{"compound": "pristine monoclinic HfO2(001)", "system": "etch step *HfF + HF(g) → *HfF-F + H (on 1 O), where F is shared with Hf (HF splitting its H-F bond; once the site has reacted with 1 HF), 1.06 nm² cell", "method": "ωB97M-V//r2SCAN+rVV10", "remark": "not checked against measurements; the surface is metastable, as it has a lower form", "adsorption energy before reaction (negative if bound) [eV]": -0.33, "reaction energy (from the separated reactants to the product) [eV]": -2.64}